Computed values

Q: What does DFT-r2SCAN give for cubic strontium difluoride (remark: without LO-TO splitting)?
A: The highest Γ-point phonon frequency is 288 cm⁻¹.
In the lab, it shows a highest zone-centre phonon of 383 cm⁻¹ (fluorite, 300 K).

Task: estimate the DFT-r2SCAN result for monoclinic PbZnS$_{4}$C$_{4}$N$_{4}$ (C2, No. 5) (remark: without LO-TO splitting).
Answer: highest Γ-point phonon frequency 2208 cm⁻¹